| Crystal | Symmetry | System | Method | Remark | Result |
|---|---|---|---|---|---|
| aluminum nitride | - | S–N complex (S_N–N_i) | HSE06 | the host may rearrange around S_N–N_i(-2) | metastable transition level above valence band (-1/-2) 3.78 eV; metastable transition level below conduction band (-1/-2) 1.81 eV |
| HoMgSn | I4/mmm | (101) surface, ending in half a plane of Mg over Ho | r2SCAN | - | outer atoms move out from slab middle (Mg) 0.00 Å |